Computed values

r2SCAN meta-GGA predicts that Mg2AgAl3 in P63/mmc has an interband ε2 (3 eV) of 12 and an interband ε2 (5 eV) of 2.4.

r2SCAN meta-GGA predicts that MoTi4Se4 in #87 has an interband ε2 (0.5 eV) of 56, an interband ε2 (0.75 eV) of 38, an interband ε2 (1 eV) of 31, an interband ε2 (1.25 eV) of 25, an interband ε2 (1.5 eV) of 22 and an interband ε2 (2 eV) of 19.

r2SCAN+rVV10 predicts that HfNb2Te2 in I4/mmm has an interband ε2 (0.5 eV) of 35, an interband ε2 (0.75 eV) of 22, an interband ε2 (1 eV) of 19, an interband ε2 (1.25 eV) of 16, an interband ε2 (1.5 eV) of 15 and an interband ε2 (2 eV) of 14.

r2SCAN meta-GGA gives ZnCu2Ba in #166 an interband ε2 (0.5 eV) of 50, an interband ε2 (0.75 eV) of 38, an interband ε2 (1 eV) of 23, an interband ε2 (1.25 eV) of 17, an interband ε2 (1.5 eV) of 12 and an interband ε2 (2 eV) of 10.

r2SCAN meta-GGA gives ScCoIr2B in P4/mmm an interband ε2 (0.5 eV) of 6.8, an interband ε2 (0.75 eV) of 8.6, an interband ε2 (1 eV) of 14, an interband ε2 (1.25 eV) of 17, an interband ε2 (1.5 eV) of 17 and an interband ε2 (2 eV) of 15.

r2SCAN meta-GGA predicts that Zn2Cu2La3As4 in #164 has an interband ε2 (3 eV) of 12 and an interband ε2 (5 eV) of 11.

r2SCAN+rVV10 predicts that IrPt2Te6 in #12 has an interband ε2 (0.5 eV) of 25, an interband ε2 (0.75 eV) of 16, an interband ε2 (1 eV) of 15, an interband ε2 (1.25 eV) of 19, an interband ε2 (1.5 eV) of 16 and an interband ε2 (2 eV) of 17.

r2SCAN meta-GGA gives RhNi6Mn in #123 an interband ε2 (0.5 eV) of 42, an interband ε2 (0.75 eV) of 49, an interband ε2 (1 eV) of 47, an interband ε2 (1.25 eV) of 40, an interband ε2 (1.5 eV) of 34 and an interband ε2 (2 eV) of 25.